Calculated properties

Task: estimate the DFT (PBEsol) result for Cs2Li4AsSb (space group Pmm2).
Answer: elastic Debye temperature θD 187.3 K

Q: What does DFT (PBEsol) give for CdCN2 (cadmium cyanamide) (space group R-3m)?
A: The elastic Debye temperature θD is 320.0 K.

Q: What does HSE06 hybrid DFT give for W2RuN (space group P-6m2)?
A: The elastic Debye temperature θD is 451.9 K.

Q: What does DFT (PBEsol) give for Rb2ThSnS4 (space group P2/m)?
A: The elastic Debye temperature θD is 235.7 K.

Task: estimate the DFT (PBEsol) result for ordered RuGa0.5Al0.5 (space group P4/mmm).
Answer: elastic Debye temperature θD 484.4 K

Task: estimate the DFT (PBEsol) result for Hf4LiCu (space group Cmmm).
Answer: elastic Debye temperature θD 270.9 K

Task: estimate the r2SCAN meta-GGA result for CaMg3O4 (space group Cmmm).
Answer: elastic Debye temperature θD 839.0 K

Task: estimate the DFT (PBEsol) result for LiBeAs (space group P6_3mc).
Answer: elastic Debye temperature θD 564.6 K

Task: estimate the PET-OMat-S+D3(BJ) (machine-learned potential) result for ordered Mg0.5Zn0.5Se (space group Pna2_1).
Answer: elastic Debye temperature θD 249.7 K

Task: estimate the HSE06 hybrid DFT result for Ag2BiGaO4 (space group P-3m1).
Answer: elastic Debye temperature θD 234.8 K

Task: estimate the DFT (PBEsol) result for ordered Mg0.2Cd0.8Te (space group I-4m2).
Answer: elastic Debye temperature θD 163.2 K

Task: estimate the SevenNet-l3i5+D3(BJ) (machine-learned potential) result for In4AlAs3Sb2 (space group Cm).
Answer: elastic Debye temperature θD 199.2 K

Task: estimate the DFT (PBEsol) result for Rh2CuAl (space group P4mm).
Answer: elastic Debye temperature θD 406.9 K

Q: What does DFT (PBEsol) give for HfTaNbC3 (space group Imm2)?
A: The elastic Debye temperature θD is 628.3 K.

Q: What does GFN1-xTB (tight binding) give for Ga4AlP4As (space group Imm2)?
A: The elastic Debye temperature θD is 369.8 K.

Q: What does DFT (PBEsol) give for RuRh3Al4 (space group Pmmm)?
A: The elastic Debye temperature θD is 547.7 K.

Q: What does MACE-MPA-0+D3(BJ) (machine-learned potential) give for AuAlS2 (space group P4_2/m)?
A: The elastic Debye temperature θD is 172.8 K.

Task: estimate the DFT (PBEsol) result for LiBaScP2 (space group I-4m2).
Answer: elastic Debye temperature θD 323.7 K

Task: estimate the HSE06 hybrid DFT result for La2Pt2Hg (space group Immm).
Answer: elastic Debye temperature θD 182.1 K

Q: What does SOGGA give for Mg2ScSn (space group P4/mmm)?
A: The elastic Debye temperature θD is 395.9 K.

Task: estimate the DFT (PBEsol) result for In2AlN2P (space group P3m1).
Answer: elastic Debye temperature θD 363.4 K

Q: What does DFT (PBEsol) give for HfCo3 (space group Pm-3m)?
A: The elastic Debye temperature θD is 375.7 K.

Q: What does HSE06 hybrid DFT give for TiZn2Al (space group P4/mmm)?
A: The elastic Debye temperature θD is 492.0 K.

Task: estimate the DFT (PBEsol) result for K2TeSOF4 (space group Cm).
Answer: elastic Debye temperature θD 183.9 K